Task: estimate the ωB97M-V//ωB97X-D3(BJ) result for the protolytic elimination of HF from Ga(OH)₂F + H₂O to form Ga(OH)₃ in the gas phase.
Answer: enthalpy change from reactants to products at 298 K 26.2 kJ mol⁻¹, ΔG_rxn (100 °C, 1 bar) 30.8 kJ mol⁻¹, ΔG_rxn (200 °C, 1 bar) 31.8 kJ mol⁻¹, ΔG_rxn (300 °C, 1 bar) 32.7 kJ mol⁻¹ and ΔG_rxn (400 °C, 1 bar) 33.5 kJ mol⁻¹

Q: What does r2SCAN ΔSCF on r2SCAN+rVV10 geometries give for a Si atom (bonded to 2 H, and to O of the surface) of intact adsorbed SiH2 on Si(100)-(2×1), with one OH and one H on each dimer, and every OH on the same side of the row (coverage 0.85 per nm²) (remark: its lab check passed, but had no case like this; the surface is metastable, as it has a lower form; at best metastable, as a reacted form is lower)?
A: The binding energy E_b of the silicon 2p3/2 level with respect to the vacuum level of the surface without adsorbates (calibrated to one measured line) is 104.38 eV, the Si 2p3/2 chemical shift referenced to the substrate's own Si 2p3/2 line is 0.81 eV, the initial-state Si 2p3/2 chemical shift referenced to the substrate signal is -0.65 eV and the Si 2p3/2 final-state shift vs. the substrate line is 1.46 eV.